Calculated properties

Crystal, Space group, System, Method, Remark, Result
Ca₂LaYGa₂O₈, "P2₁/m, no. 11", -, HSEsol, -, computed band gap 5.07 eV
NaTaPd₆, "P4/mmm, no. 123", -, r²SCAN, -, volume 15.4 Å³ per atom
ordered NiGe₀.₁₂₅Si₀.₈₇₅, "P1̄, no. 2", "(11̄0) surface, non-spin-polarized", r²SCAN, -, surface energy 1.79 J/m²
Y2Cu2O5, Pna21, -, r2SCAN+U, -, density 5.42 g/cm³; energy above competing phases 20 meV/atom
Pa₂SnO₆, "I4/mmm, no. 139", -, r²SCAN, -, computed least direct gap 1.74 eV
Bi2Cr3O12, C2/c, -, r2SCAN+rVV10, -, formation energy -1.66 eV per atom
Cu(NH3)2Br, C2/c, -, r2SCAN+rVV10, no self-trapped carrier was found, hole self-trapping energy 0.00 eV
CuGe₁₂Si₁₆P₃, "P1, no. 1", -, r2SCAN+rVV10, -, bulk modulus 88 GPa